First-principles data

compound	symmetry	system	functional	work function φ [eV]
SrMg5Sn2	Immm	(103) surface	DFT (r2SCAN)	3.94